Simulation summary

A surface Rh atom (bonded to 9 Rh, and to C of the adsorbate; level with the adsorbate-free surface's top heavy atom; one of 3 alike) beside reacted GaMe3 (split into CH3Ga (on Rh) and 2 × CH3 (on Rh)) on bare Rh(111) surface (coverage = 1.01/nm2) was studied in r2SCAN on r2SCAN+rVV10 geometries (remark: other products may be lower), where its net Bader charge of the rhodium atom in the ground state equals 0.04 e, its final-state Bader charge of Rh, including the core-hole charge equals -0.07 e and its difference between the highest and lowest initial-state Rh 3d5/2 shifts of like atoms equals 0.08 eV.